Q: What does r²SCAN+rVV10 with HSE06 band edges give for a CaTe (100) [Fm-3m]/ZrO₂ (001) [P4₂/nmc] heterostructure?
A: The Ev(CaTe) - Ev(ZrO₂) is 3.90 eV and the Ec(CaTe) - Ec(ZrO₂) is 0.236 eV.

Task: estimate the r²SCAN+rVV10 result for Im-3m Ta(110) on Cm ScAl3N4(010) [wurtzite (11-20)].
Answer: minimum interfacial distance 2.01 Å and dipole potential step across the interface 2.12 eV